Simulation summary

Task: estimate the r²SCAN result for Th2Pt4BeSi3 (space group P-4m2).
Answer: formation enthalpy -1.14 eV per atom

Task: estimate the r²SCAN result for Sr₂MgGa (space group Fm3̄m).
Answer: imaginary part of the dielectric constant due to interband transitions at 3 eV 4.6 and imaginary part of the dielectric constant due to interband transitions at 5 eV 2.7

Q: What does HSE give for BaScNpO₆ (space group P3̄1c)?
A: The theoretical E_g is 3.12 eV.

Q: What does r²SCAN+rVV10 give for Ag₂MnSiSe₄ (space group I4̄2m)?
A: The separation of the two highest valence bands in the VBM spin channel is 0.00 eV.

Task: estimate the r²SCAN+U result for UMoO₅ (space group C2/c).
Answer: N_v at 300 K 8.3e+19 cm^-3, separation of the two highest valence bands in the VBM spin channel 0.12 eV and separation of the valence-band edges of the two spin channels 2.02 eV

Task: estimate the r²SCAN result for ScZr₂Co₂ (space group P4/mbm).
Answer: formation enthalpy -0.15 eV per atom

Q: What does r²SCAN give for cubic CoSe2 (space group Pa-3)?
A: The reflectivity (450 nm) is 39 %, the reflectivity (550 nm) is 44 %, the reflectivity (633 nm) is 42 % and the reflectivity (650 nm) is 42 %.

Task: estimate the r²SCAN+rVV10 result for KAgTeCl₆ (space group P312).
Answer: ab-plane hole mass 7.8 mₑ and c-axis hole effective mass 8.4 mₑ

Task: estimate the r²SCAN result for PtSbSe (space group P213).
Answer: density of states at the Fermi level 0.44 per eV per atom

Q: What does r²SCAN+rVV10 give for Cu₂InGaTe₄ (space group I4̄2m)?
A: The electron band mass is 0.17 mₑ.

Task: estimate the r²SCAN result for Sr3Pt8Ga (space group R3m) (remark: metallic, and in good metals electrons carry most of the heat).
Answer: Pugh's ratio B/G 3.27, longitudinal wave velocity 3.53 km s⁻¹, transverse speed of sound 1.64 km s⁻¹, mean sound velocity v_m 1.85 km s⁻¹, Debye temperature T_D 205 K and minimum lattice thermal conductivity κ_min 0.52 W/(m·K)

Task: estimate the r²SCAN + SOC result for RbSrBrCl₂ (space group P4/mbm).
Answer: SOC-induced valence-band spin splitting 0.00 meV, valence-band spin-splitting constant 0.00 eV Å, conduction band spin-splitting energy 0.00 meV and SOC-induced spin-splitting parameter α (conduction band) 0.00 eV Å

Task: estimate the r²SCAN+rVV10 result for C4H4BaO6 (space group P21/c).
Answer: principal EFG component V_zz at the Ba site 9.34 ×10²¹ V/m², Ba-site field-gradient asymmetry parameter 0.97, absolute value of eQV_zz/h at the barium nucleus 53.3 MHz and highest zero-field quadrupole resonance frequency of the Ba nuclei 30.6 MHz

Task: estimate the r²SCAN+rVV10 result for Y₃Bi₂Sb (space group P3̄m1).
Answer: distance between the nearest yttrium and antimony atoms 3.10 Å and distance between the nearest yttrium and bismuth atoms 3.14 Å

Q: What does r²SCAN+U give for MgCrP₄O₁₂ (space group C2/c)?
A: The ΔE_hull is 35 meV per atom and the D_calc is 2.99 g cm⁻³.

Task: estimate the r²SCAN result for Ca₄Zn₃Si (space group Pmm2) (remark: metallic, and in good metals electrons carry most of the heat).
Answer: Pugh's ratio B/G 1.66, longitudinal wave velocity 4.77 km s⁻¹, transverse speed of sound 2.75 km s⁻¹, mean sound velocity v_m 3.06 km s⁻¹, Debye temperature T_D 308 K and minimum lattice thermal conductivity κ_min 0.66 W/(m·K)

Q: What does r²SCAN+rVV10 give for Tl₃Nd₂SmSe₆ (space group C2/m)?
A: The distance between the nearest samarium and selenium atoms is 2.93 Å, the distance between the nearest neodymium and selenium atoms is 2.96 Å and the distance between the nearest thallium and selenium atoms is 3.29 Å.

Task: estimate the r²SCAN result for CoPd4Pt5 (space group P4/mmm).
Answer: average Bader volume of Co 9.7 Å^3, average Bader volume of Pd 14.0 Å^3 and average Bader volume of Pt 16.4 Å^3

Q: What does r²SCAN+U give for Cr₄V₂O₉ (space group P3̄c1)?
A: The separation of the two highest valence bands in the VBM spin channel is 0.00 eV.

Task: estimate the r²SCAN+rVV10 result for C₁₄H₁₈ClN₃O₄ (space group P1̄).
Answer: number of 2p electrons per carbon atom in filled states 2.7, VBM-referenced center of mass of the occupied C 2p partial DOS -4.99 eV, number of 1s electrons per hydrogen atom in filled states 0.6, VBM-referenced center of mass of the occupied H 1s partial DOS -6.07 eV, number of 2p electrons per oxygen atom in filled states 4.8 and VBM-referenced center of mass of the occupied O 2p partial DOS -3.97 eV

Q: What does r²SCAN+rVV10 give for Pb₂EuS₃ (space group P3̄m1)?
A: The Eu-projected spin moment magnitude from a calculation with spin-orbit coupling is 6.72 μB and the net spin magnetic moment including spin–orbit interaction is 6.91 μB per formula unit.

Task: estimate the HSE result for C₇H₇CuNO₆ (space group C2/c).
Answer: theoretical minimum vertical gap between the valence and conduction bands 4.21 eV

Q: What does r²SCAN give for Ca2PtO4 (space group Cmmm)?
A: The energy offset between the first and second valence bands is 0.48 eV.

Task: estimate the r²SCAN result for Y₃Pt₅ (space group Cmmm).
Answer: ω_p 4.27 eV, rms Fermi velocity ⟨v_F²⟩^(1/2) 6.60 ×10⁵ m/s, interconnect figure of merit ρλ 18.7 ×10⁻¹⁶ Ω m², ω_p,min 3.95 eV, largest principal plasma frequency 4.52 eV and resistivity–mean free path product along the best axis 16.4 ×10⁻¹⁶ Ω m²